DFT results

r2SCAN+rVV10 run on Ca11AlSb9 (space group Iba2) finished: average Bader volume of Ca = 15.4 Å^3, average Bader volume of Al = 12.3 Å^3, average Bader volume of Sb = 47.9 Å^3
r2SCAN meta-GGA run on PbZr2O2 (space group I4/mmm) finished: volume-specific absorption cross-section σ_abs/V of a small sphere in H₂O (400–700 nm) = 11 μm²/μm³, volume-specific absorption cross-section σ_abs/V of a small sphere in H₂O (700–1350 nm) = 9.6 μm²/μm³